DFT results

Q: What does r2SCAN+rVV10 give for orthorhombic RbAuUSe3 (space group Cmcm)?
A: The formation enthalpy is -1.24 eV/atom.